Computed values

r2SCAN gives La4Pd2O (I4/mmm) a 2p orbital population per O atom (occupied states) of 4.7 and a centre of gravity of the occupied O 2p states with respect to the Fermi energy of -5.14 eV.
r2SCAN predicts that Ag2AuV3S6 (P-62m) has a DOS(EF) (with SOC) of 0.06 per eV per atom.
r2SCAN predicts that GaFe14Si (P4/mmm) has an EFG Vzz (Ga) of -0.55 ×10²¹ V/m², a η of the EFG at Ga of 0.00, an abs(CQ) for Ga of 2.27 MHz, a highest-frequency Ga NQR line of 1.13 MHz, an EFG Vzz (Si) of 0.37 ×10²¹ V/m² and a η of the EFG at Si of 0.00.
r2SCAN gives LaC2BrO6 (C2/c) an EFG Vzz (Br) of 143 ×10²¹ V/m², a η of the EFG at Br of 0.01, an abs(CQ) for Br of 1064 MHz and a highest-frequency Br NQR line of 532 MHz.
r2SCAN predicts that Sn2LaSr (P4/mmm) has a real part of the dielectric function at 633 nm of -0.78 and an absorptive part ε2 of the complex permittivity for 633 nm light of 17.
r2SCAN predicts that AlZnY (C2/m) has an average partial charge on yttrium by Bader partitioning of 1.54 e, an average partial charge on zinc by Bader partitioning of -1.23 e and an average partial charge on aluminum by Bader partitioning of -0.31 e.
r2SCAN gives Pd5Si (C2/m) a ρλ product along the least favorable axis of 12.8 ×10⁻¹⁶ Ω m².
r2SCAN+rVV10 predicts that C2H8Br2N4S2Se (P21/c) has an average partial charge on carbon by Bader partitioning of 1.20 e, an average partial charge on hydrogen by Bader partitioning of 0.49 e, an average partial charge on nitrogen by Bader partitioning of -1.32 e, an average partial charge on selenium by Bader partitioning of 0.36 e, an average partial charge on sulfur by Bader partitioning of 0.01 e and an average partial charge on bromine by Bader partitioning of -0.70 e.
r2SCAN predicts that DyLi3Sb2 (P-3m1) has an elastic stiffness C11 of 105 GPa, an elastic stiffness C12 of 19.6 GPa, an elastic stiffness C13 of 20.5 GPa, an elastic stiffness C33 of 94.3 GPa, an elastic stiffness C44 of 38.1 GPa and an elastic stiffness C14 of -16.5 GPa.
r2SCAN+SOC predicts that KHgI3·H2O (Pna21) has a SOC-induced valence-band spin splitting of 4 meV, a coefficient α of the SOC-induced valence-band spin splitting of 0.14 eV Å, a conduction-band spin splitting of 10 meV and a linear spin-splitting coefficient of the conduction band of 0.33 eV Å.
r2SCAN gives AuCuPd2 (R-3m) an abs(CQ) for Cu of 9.03 MHz and a highest-frequency Cu NQR line of 4.52 MHz.
r2SCAN predicts that InAgLa4 (P4/mmm) has a 5s orbital population per In atom (occupied states) of 1.2, a centre of gravity of the occupied In 5s states with respect to the Fermi energy of -5.34 eV, a 5p orbital population per In atom (occupied states) of 1.9 and a centre of gravity of the occupied In 5p states with respect to the Fermi energy of -1.43 eV.
r2SCAN+U gives BaFe2P4O14 (P-1) an avg. Bader vol. (Ba) of 25.3 Å^3, an avg. Bader vol. (Fe) of 7.4 Å^3, an avg. Bader vol. (P) of 2.8 Å^3 and an avg. Bader vol. (O) of 15.4 Å^3.
r2SCAN+rVV10 predicts that IrMnSb6 (C2/m) has a DOS at the Fermi level of 0.33 per eV per atom.
r2SCAN gives Pd3RhLa2Si4 (P-4m2) a wavelength of the reflectance dip of 530 nm and a reflectivity at the dip of 44 %.
r2SCAN gives Np2Li3NaSe6 (C2/m) a largest spin magnetic moment in an atom-centered sphere of 3.00 μB.
r2SCAN+rVV10 predicts that NiPd2Se6 (C2/m) has a CIELAB lightness of 79, a CIELAB red-green coordinate a* of -1, a b* of 0.00 and a CIELAB chroma of 1.
r2SCAN+rVV10 predicts that C12H9ClN4OS (P-1) has an electron effective mass at 9° from [101] of 1.7 m_0, an electron effective mass at 16° from [1−10] of 4.2 m_0 and an electron effective mass at 18° from [11−1] of 26 m_0.
r2SCAN predicts that Cu2KP (I41/amd) has an average volume per atom of 23.6 Å3/atom.
r2SCAN predicts that MgPt7Sb2P2 (I4/mmm) has a volume-specific absorption cross-section σ_abs/V of a small sphere in H₂O (400–700 nm) of 12 μm²/μm³ and a volume-specific absorption cross-section σ_abs/V of a small sphere in H₂O (700–1350 nm) of 4.9 μm²/μm³.
r2SCAN predicts that LaInAl (P-6m2) has an unscreened free-carrier plasma energy ħω_p of 3.66 eV, a minimum Drude plasma frequency over polarization directions of 3.16 eV, a lowest volume plasmon energy Ep of 12.05 eV, a solar-weighted absorptance of an optically thick sample of 51 %, a daylight transmittance of a 10 nm film of 30 % and a hyperbolic bandwidth of 0.00 eV.
r2SCAN shifted to the HSE06 gap predicts that Cr4InNiS8 (F-43m) has a long-wavelength refractive index of 3.08, a high-frequency relative permittivity of 9.50, a RI at 589 nm of 3.23, a direct absorption onset at α = 1 μm⁻¹ of 1.67 eV, a computed offset of the absorption onset above the band gap of 0.13 eV and a direct absorption onset at α = 10 μm⁻¹ of 1.92 eV.
r2SCAN predicts that GaPtHfMg (F-43m) has a ΔHf of -0.71 eV/atom.
r2SCAN predicts that Ni2ScP2 (P4/nmm) has a volume-specific absorption cross-section σ_abs/V of a small sphere in H₂O (400–700 nm) of 15 μm²/μm³ and a volume-specific absorption cross-section σ_abs/V of a small sphere in H₂O (700–1350 nm) of 5.5 μm²/μm³.